At the one-shot HSE06 on r²SCAN+rVV10 orbitals and geometries level, an isolated slab with 8 metal-atom layers built from bulk P21/c HfO2 in the (011) orientation (1 O per face in a 37 Å² surface unit cell, each replaced with 2 Cl) (remark: not checked against measurements) shows a surface energy per unit area (mean of both faces, relative to the crystal and free HCl and H2O at 0 K) of 0.45 J m⁻², a total energy referenced to the monoclinic (P21/c) bulk crystal and isolated HCl and H2O at T = 0 K of 132.0 meV per cation, a reaction energy relative to the bare film per O replaced by 2 Cl, consuming HCl and releasing H2O (negative if favorable) of -2.700 eV and an IP − IP_bare (each from the bulk valence band edge and averaged over both faces) of 2.41 eV.